Simulation summary

Within G0W0@ωB97X-D3(BJ)//ωB97X-D3(BJ), gaseous Ir(MeCp)(cod) (name: (1,5-cyclooctadiene)(methylcyclopentadienyl)iridium) (remark: not checked against measurements) is found to have a vertical ionization energy from occupied level 25 (counted from the HOMO, degenerate levels as one) of 18.1 eV, a vertical ionization energy from occupied level 26 (counted from the HOMO, degenerate levels as one) of 19.0 eV, a vertical ionization energy from occupied level 27 (counted from the HOMO, degenerate levels as one) of 20.9 eV, a vertical ionization energy from occupied level 28 (counted from the HOMO, degenerate levels as one) of 21.5 eV, a vertical ionization energy from occupied level 29 (counted from the HOMO, degenerate levels as one) of 22.6 eV and a vertical ionization energy from occupied level 30 (counted from the HOMO, degenerate levels as one) of 23.8 eV.
gaseous SnCl2(NMe2) (name: dichloro(dimethylamido)tin) was studied in G0W0@ωB97X-D3(BJ)//ωB97X-D3(BJ) (remark: not checked against measurements), where its vertical ionization energy from occupied level 25 (counted from the HOMO, degenerate levels as one) equals 23.9 eV, its vertical ionization energy from occupied level 26 (counted from the HOMO, degenerate levels as one) equals 29.0 eV and its vertical ionization energy from occupied level 27 (counted from the HOMO, degenerate levels as one) equals 30.0 eV.
gaseous InCl(NEt2) (name: chloro(diethylamido)indium) was studied in G0W0@ωB97X-D3(BJ)//ωB97X-D3(BJ) (remark: not checked against measurements), where its vertical ionization energy from occupied level 25 (counted from the HOMO, degenerate levels as one) equals 23.7 eV, its vertical ionization energy from occupied level 26 (counted from the HOMO, degenerate levels as one) equals 24.0 eV, its vertical ionization energy from occupied level 27 (counted from the HOMO, degenerate levels as one) equals 24.0 eV, its vertical ionization energy from occupied level 28 (counted from the HOMO, degenerate levels as one) equals 25.0 eV, its vertical ionization energy from occupied level 29 (counted from the HOMO, degenerate levels as one) equals 28.0 eV and its vertical ionization energy from occupied level 30 (counted from the HOMO, degenerate levels as one) equals 28.8 eV.